First-principles data

Tl2MnBrCl5 (space group I4mm) was studied in HSE, where its magnetic moment equals 0.33 μB per atom. pyrite-type PdN2 (space group Pa-3) was studied in r²SCAN, where its lattice constant a equals 5.054 Å. A Sb_Al center in CsCl-type RuAl (25% Sb substitution) was studied in r²SCAN, where its density of states within about 0.4 eV of the Fermi level equals 0.439 states/eV per atom. Within r²SCAN, a (1 0 0)-oriented AgCuF3 surface (space group Pnma) (8.3-Å-thick slab) (remark: doubtful) is found to have an ionization energy of 6.49 eV. A neutral Vac_N center (next to 3 Al) in In3Al3N4As2 (space group Cm) (calculated in a cell of 36 atoms) was studied in r²SCAN, where its density of states within about 0.4 eV of the Fermi level equals 0.183 states/eV per atom. Within PET-OMat-S (machine-learned potential), CePd2Al3In5 (space group Cm) is found to have a bulk modulus of 68 GPa. Within r²SCAN, the (10-10) surface of ZrNi2Si (space group P63/mmc) (3.4 Å film) is found to have a mean distance to the nearest neighbour of 2.353 Å, a distance between the film's outermost nuclei of 2.157 Å and a shortest distance between two atoms of 2.340 Å. Zr substituting for Ti in tetragonal BaTiO3 (space group P4mm) (1 in 8) was studied in r²SCAN+rVV10, where its calculated widest gap near the Fermi level equals 2.366 eV and its calculated gap between filled and empty levels equals 2.366 eV. In experiments on undoped BaTiO3 (perovskite, P4mm), the band gap is 3.3 eV (approximate). Within GGA-PBEsol, a Si_Ga center in Hf4ZnGa (space group P4/mcc) (sublattice concentration 1/4) is found to have a substitution energy of -1.00 eV. Within r²SCAN, a C_N center (site 1 of 4) in InAl2N2As (space group Cm) (sublattice concentration 1/12) is found to have a lattice constant a of 13.16 Å, a lattice constant b of 3.460 Å, a lattice constant c of 8.575 Å, a mean distance from the doped site to its 3 nearest neighbours of 1.989 Å and a change in volume per atom of 0.180 %. A Pt_Zr center in rock-salt ZrN (sublattice concentration 1/27) was studied in v2-sregTM, where its density of states within about 0.4 eV of the Fermi level equals 0.293 states/eV per atom. Within HSE, Ga substituting for B (3-fold site) in Ti3B4 (space group C2/m) (1 in 20) is found to have a substitution energy of 3.71 eV. Within HISS, a (0 1 0)-oriented Ba2Mg2Ga surface (space group C2/c) (11.1-Å-thick slab) is found to have a calculated band gap of 0.00 eV. Within HSE06+D3, a sheet of SnPtO4 (space group C2/m) (2-layer) is found to have a cleavage energy of 0.40 J/m². Within TM, a (0 1 0)-oriented Au6In3Sb2 surface (space group P21/c) (11.3-Å-thick slab) (remark: doubtful: it includes the strain energy of another functional's geometry) is found to have a surface energy of 0.63 J/m². A neutral Vac_Si center (3-fold site) in Si5C3 (space group I-42m) (40-atom cell, C-rich growth conditions) was studied in r²SCAN (remark: doubtful: a label or description may not fit the structure that was computed), where its formation energy equals 2.70 eV. Within HSE, the (100) surface of NaZnAsO4 (space group I-4) (7.7 Å film) is found to have an ionization energy of 8.30 eV. A (100) film of Ni5Ge (around 11 Å in thickness) was studied in HISS, where its density of states within about 0.2 eV of the Fermi level equals 0.223 states/eV per atom, its spin polarisation near the Fermi level equals -10.96 % and its largest spin moment on one atom equals 0.898 μB. a (1 0 1)-oriented LaRhSb2 surface (space group P4/nmm) (12.0-Å-thick slab) was studied in r²SCAN+D3(BJ), where its work function equals 4.13 eV. a (11-20)-oriented La2CoAlO6 surface (space group R-3) (10.7-Å-thick slab) was studied in HISS, where its electron affinity equals 3.45 eV. Nb2V2CN3 (space group P3m1) was studied in r²SCAN, where its formation energy equals -1.04 eV per atom. Ti2Rh3 (space group I4/mmm) was studied in GGA-PBEsol, where its calculated band gap equals 0.00 eV. Within LDA, Sn substituting for Ga (site 1 of 3) in InGa3As3Sb (space group R3m) (1 in 12) is found to have a density of states within about 0.4 eV of the Fermi level of 0.165 states/eV per atom. A neutral Pd vacancy (site 1 of 3) in La3Pd4 (space group R-3) (28-atom cell) was studied in r²SCAN, where its density of states within about 0.4 eV of the Fermi level equals 0.630 states/eV per atom.